First-principles data

| Crystal | Symmetry | Case | Method | Remark | Result |
|---|---|---|---|---|---|
| YLu2Hg3 | P4/mmm | - | LAK | - | density of states within about 0.2 eV of the Fermi level 0.620 states/eV per atom |
| Cu3Fe4Pt2 | Imm2 | on the lattice of Fe4Pd3Pt2 | r2SCAN | - | density of states within about 0.2 eV of the Fermi level 0.661 states/eV per atom; spin polarisation near the Fermi level -61.14 %; largest spin moment on one atom 3.269 μB |
| CdAg4As2 | R-3m | - | HSE06 | - | density of states within about 0.2 eV of the Fermi level 0.084 states/eV per atom |
| Al6CoCuPt | P4mm | - | r2SCAN | - | density of states within about 0.2 eV of the Fermi level 0.458 states/eV per atom |
| PuGa | I4/mmm | +1.5% uniaxial strain along [110] | PBEsol | - | density of states within about 0.2 eV of the Fermi level 2.309 states/eV per atom; spin polarisation near the Fermi level 81.85 %; largest spin moment on one atom 5.253 μB; energy relative to the unstrained cell 1.057 meV/atom; uniaxial stress, positive in tension 1.104 GPa |
| LaPtSiSn2 | I4mm | on the lattice of LaPtGe2Si | r2SCAN+SOC | - | density of states within about 0.2 eV of the Fermi level 0.262 states/eV per atom |
| Co3Fe2Pt | P-3m1 | +1.2% uniaxial strain along [0001] | PBEsol | - | density of states within about 0.2 eV of the Fermi level 0.839 states/eV per atom; spin polarisation near the Fermi level -52.67 %; largest spin moment on one atom 2.653 μB; energy relative to the unstrained cell 1.797 meV/atom; uniaxial stress, positive in tension 4.412 GPa |
| Rh | R-3m | - | BEEF-vdW | - | density of states within about 0.2 eV of the Fermi level 1.696 states/eV per atom; mean Fermi velocity 3.682 10⁵ m/s |
| NiPd3 | Cmmm | - | WC | - | density of states within about 0.2 eV of the Fermi level 1.705 states/eV per atom; mean Fermi velocity 2.548 10⁵ m/s; spin polarisation near the Fermi level -54.02 %; largest spin moment on one atom 0.898 μB |
| B2 CuSc | Pm-3m | - | LDA | - | density of states within about 0.2 eV of the Fermi level 0.666 states/eV per atom; mean Fermi velocity 4.872 10⁵ m/s |
| CaGe2P2 | R-3m | +1.6% biaxial strain in the (0001) plane, other dimensions held | LDA | - | density of states within about 0.2 eV of the Fermi level 0.089 states/eV per atom |
| FeIrZn6 | Pmm2 | - | LDA | not the ground state | density of states within about 0.2 eV of the Fermi level 0.616 states/eV per atom; spin polarisation near the Fermi level -45.58 %; largest spin moment on one atom 2.052 μB |
| CHf2Pb2 | R-3m | - | LDA | - | density of states within about 0.2 eV of the Fermi level 0.539 states/eV per atom |
| Fe4NiPt | P6/mmm | +2% biaxial strain in the (0001) plane | OFR2 | - | density of states within about 0.2 eV of the Fermi level 1.173 states/eV per atom; spin polarisation near the Fermi level -40.95 %; largest spin moment on one atom 2.422 μB; energy relative to the unstrained cell 6.767 meV/atom; mean in-plane stress, positive in tension 6.297 GPa |
| BaF6Mo | R-3 | +2.25% shear strain between [11-20] and [0001] | PBEsol | doubtful: the average over energy may be far from the value at the Fermi level itself, and can even change the other way | density of states within about 0.2 eV of the Fermi level 0.985 states/eV per atom |
| CaGa3Li | I-4m2 | -1.5% uniaxial strain along [100] | OFR2 | - | density of states within about 0.2 eV of the Fermi level 0.357 states/eV per atom |